Computed values

## zinc-blende indium antimonide [F-43m, no. 216], hydrogen-on-antimony substitution (H<sub>Sb</sub>)
DD-RSH-CAM results
remark: this charge state isn't settled
H–In nearest-neighbour bond length for charge 0: 1.78 Å
displacement of H from the lattice site in charge state 0: 1.04 Å